Computed values

chalcopyrite CuAlS2(110) surface, 9.4 Å film / PBE+D3 (remark: doubtful: it includes the strain energy of another functional's geometry) / surface energy γ: 0.78 J m⁻²